Calculated properties

RhB (P6₃/mmc, #194) was studied in PBEsol, where its phonon-limited electrical resistivity at 300 K in the lowest-resistivity direction equals 5.74 μΩ-cm, its maximum-to-minimum directional resistivity ratio equals 1.53, its phonon-limited electrical resistivity at 77 K from the Ziman formula equals 0.88 μΩ-cm, its phonon-limited TCR at 300 K equals 0.41 % per K, its Drude relaxation time at 300 K equals 28.4 fs and its unscreened plasma energy ħω_p calculated with the PBEsol functional equals 4.81 eV.

In experiments on WO3 (P21/c), the density is 7.16 g/cm³ (specific gravity). Within r²SCAN+U, WO3 (P6mm) is found to have a density ρ of 6.34 g/cm³ and a decomposition energy (negative if stable) of 18 meV per atom.

Ag₅SbS₄ (Cmc2₁, #36) was studied in r2SCAN, where its heat of formation equals -0.2 eV per atom.

Within HSE06 with spin-orbit coupling, Al(SeH)Se (Pm, #6) is found to have a HSE06 Rashba coefficient α_R at the VBM of 0.50 eV Å, an overall single-axis fraction of the CBM spin texture (HSE06) of 96 %, a HSE06 lowest direct band gap minus fundamental band gap, both including spin–orbit coupling of 0.17 eV, an overall proportion of VBM spin polarization along one axis from HSE06 of 95 % and a valley splitting energy at the top of the valence band with the HSE06 hybrid functional of 0.000 meV.

Within PBEsol, Rh2BiAs (Pmn21) is found to have a density ρ of 11.54 g/cm³ and a density of states at the Fermi level of 0.44 per eV per atom.

When Sb2O2(SO4) (phase not stated) is measured, the density is 4.89 g/cm³ (298 K). Within r²SCAN+D4, Sb₂O₂(SO₄) (C2, #5) is found to have a density ρ of 4.44 g/cm³ and a decomposition energy (negative if stable) of 29 meV per atom.

TiPN₃ (Amm2, #38) was studied in r2SCAN, where its ε_s equals 26.

K₂CdGe₂F₁₂ (P4̄, #81) (gap: G0W0, wavelength: 193, thickness: 500) was studied in G0W0@r²SCAN, where its computed G0W0 band gap used for the scissor correction of the spectrum equals 10.13 eV.

Within r²SCAN+rVV10, Ba₂CdCl₆ (P6̄2m, #189) is found to have a density ρ of 4.33 g/cm³, a decomposition energy (negative if stable) of 78 meV per atom and an energy of cohesion of 3.94 eV per atom.

Within r²SCAN+rVV10, for the best-conducting or the mean polarisation, In11Ta4F24 (P-1) (wavelength: 633, thickness: 10) is found to have a ħω_p of the lowest plasmon (most conductive polarisation or polarisation average) of 4.00 eV.

CuZn2GaTe4 (I-42m) was studied in r2SCAN, where its heat of formation equals -0.5 eV per atom.

RuAsP (Pmn2₁, #31) was studied in r²SCAN+rVV10, where its net spin moment equals 0.0 μ_B/atom.

TlF (Cmcm, #63) was studied in HSE06, where its computed VBM–CBM gap equals 3.2 eV.

YbTiN₂ (R3̄m, #166) was studied in PBEsol, quasi-harmonic to first order, where its mean linear thermal expansivity at 300 K calculated with the PBEsol functional equals 10.1 10⁻⁶/K, its mean linear CTE (300–1000 K, PBEsol) equals 11.7 10⁻⁶/K and its thermodynamic Gruneisen parameter γ_th from PBEsol at T = 300 K equals 2.18.

Within r2SCAN, NaAgTe (Pnma) is found to have a density ρ of 5.67 g/cm³, a decomposition energy (negative if stable) of -39 meV per atom and an energy of cohesion of 2.73 eV per atom.

NaHgI (P4/nmm, #129) was studied in r²SCAN+rVV10, where its net spin moment equals 0.0 μ_B/atom.